Calculated properties

According to GGA-PBE, PbGe3 (lead germanide) (R3m) (in the SnGe3 lattice) has a density of states within about 0.2 eV of the Fermi energy of 0.139 states/eV per atom.
At the rSCAN level, silver aluminum telluride (AgAlTe2) (P-3m1) (under biaxial strain of -1.5% in the (0001) plane) shows a density of states within about 0.2 eV of the Fermi energy of 0.117 states/eV per atom.
According to GGA-PBEsol, a nanosheet of HfSnS2Se2 (both in-plane lattice constants changed by +1.5%) has a density of states within about 0.2 eV of the Fermi energy of 0.155 states/eV per atom.
At the PBE+D3(BJ) level, AuTlO2 (gold thallium oxide) (R-3m) shows a density of states within about 0.2 eV of the Fermi energy of 0.339 states/eV per atom and an average band velocity magnitude at EF of 3.299 10⁵ m/s.
According to LDA (VWN), stumpflite (PtSb) (under biaxial strain of -1% in the (11-20) plane) has a density of states within about 0.2 eV of the Fermi energy of 0.463 states/eV per atom.
According to GGA-PBEsol, a nanosheet of rhenium ditelluride (ReTe2) has a density of states within about 0.2 eV of the Fermi energy of 0.627 states/eV per atom.
At the GFN1-xTB (tight binding) level, 3R-niobium disulfide (R3m) ([0001], [11-20] shear strain component = +0.75%) shows a density of states within about 0.2 eV of the Fermi energy of 1.401 states/eV per atom, an average band velocity magnitude at EF of 1.160 10⁵ m/s, an energy relative to the unstrained structure of -0.046 meV atom⁻¹ and a stress in shear of -0.116 GPa.
At the PW91 level, intermetallic CuAu2In3 (P3m1) (remark: doubtful) shows a density of states within about 0.2 eV of the Fermi energy of 0.367 states/eV per atom.
At the GGA-PBEsol level, intermetallic AuCuIn2 (P-3m1) shows a density of states within about 0.2 eV of the Fermi energy of 0.425 states/eV per atom and an average band velocity magnitude at EF of 10.11 10⁵ m/s.
At the r²SCAN level, intermetallic IrAg3 (Pmm2) shows a density of states within about 0.2 eV of the Fermi energy of 0.440 states/eV per atom, a DOS spin polarization near EF of -6.01 % and a largest single-site spin moment (m_max) of 0.735 Bohr magnetons.
According to vdW-DF-cx, CoNiCuSn (P21/m) has a density of states within about 0.2 eV of the Fermi energy of 1.006 states/eV per atom, a DOS spin polarization near EF of -48.37 % and a largest single-site spin moment (m_max) of 1.147 Bohr magnetons.
According to LAK, PbSnPBi (R3m) has a density of states within about 0.2 eV of the Fermi energy of 0.388 states/eV per atom and an average band velocity magnitude at EF of 7.524 10⁵ m/s.
According to SCAN, GaBNP (P3m1) has a density of states within about 0.2 eV of the Fermi energy of 0.210 states/eV per atom.
According to PW91, NbZrN2 (P-6m2) has a density of states within about 0.2 eV of the Fermi energy of 0.392 states/eV per atom and an average band velocity magnitude at EF of 4.159 10⁵ m/s.
According to GGA-PBEsol, intermetallic Mo6PtAl (Pm-3) (remark: doubtful) has a density of states within about 0.2 eV of the Fermi energy of 0.603 states/eV per atom.
According to GGA-PBE, B2 RuAl (Pm-3m) (+2% biaxial strain in the (111) plane, other dimensions held) has a density of states within about 0.2 eV of the Fermi energy of 0.827 states/eV per atom and an average band velocity magnitude at EF of 5.364 10⁵ m/s.